First-principles data

1. Ca4AuZn [P4/mmm]: DFT-PBEsol bulk modulus B 29 GPa
2. HfNb2B4 [Immm]: PET-OMAD-S (machine-learned potential) bulk modulus B 233 GPa
3. orthorhombic KRbCdCl2Br2 [Cmcm, No. 63]: PET-OMAD-S+D3(BJ) (machine-learned potential) bulk modulus B 24 GPa
4. monoclinic ordered GaGeTe0.25S0.75 [Pm, No. 6]: PET-OMat-S+D3(BJ) (machine-learned potential) bulk modulus B 33 GPa
5. trigonal Ca2H3Br [P-3m1, No. 164]: DFT-PBEsol bulk modulus B 46 GPa
6. orthorhombic TaNi2Au [Fmmm, No. 69]: DFT-HSE06 bulk modulus B 226 GPa
7. trigonal ordered Zr0.25Ti1.75O [P3m1, No. 156]: SevenNet-l3i5 (machine-learned potential) bulk modulus B 189 GPa
8. tetragonal NiCu4 [I4/mmm, No. 139]: DFT-PBEsol bulk modulus B 181 GPa
9. tetragonal B3N2P [I-4m2, No. 119]: DFT-PBEsol bulk modulus B 274 GPa
10. tetragonal FrK2NbO4 [I-42m, No. 121]: DFT-PBEsol bulk modulus B 32 GPa
11. ScBiSe3 [P21/m]: SevenNet-l3i5 (machine-learned potential) bulk modulus B 31 GPa
12. trigonal SrMgAg2Ga2 [P-3m1, No. 164]: PET-OMat-S (machine-learned potential) bulk modulus B 47 GPa